Crystal; Symmetry; System; Theory; Result
Hf₃Ta₃Sn₂C₄; P3̄m1; -; r²SCAN; net moment 0.0 μB per atom
BeS; R3m; Br(S) center; the study of a defect in HSE06 (with r2SCAN's lattice and size correction); "Br's donor level below the conduction-band bottom, by HSE06 0.45 eV; defect's acceptor level by HSE06, above the valence-band top 4.00 eV; defect's deepest level by HSE06, from the nearer band edge 0.45 eV"